trigonal Ni2Ga2Al in P-3m1, +1% equibiaxial strain in (0001), other strain components zero by r2SCAN meta-GGA → theoretical band gap 0.0 eV
Ba2MnO3 in Immm by HSE06 hybrid DFT → theoretical band gap 0.0 eV
GeSi3 in Cmcm, -0.75% biaxial strain in the (001) plane by HSE06 hybrid DFT → theoretical band gap 1.0 eV
trigonal Cd2Be2SSe3 in P3m1 by B3LYP → theoretical band gap 2.5 eV